crystal & symmetry & theory & formation enthalpy [eV atom⁻¹] \\
\hline
copper divanadate & C2 & r2SCAN+U+rVV10 & -1.73 \\
Zn5Re2N8 & P-42m & r²SCAN & -0.08 \\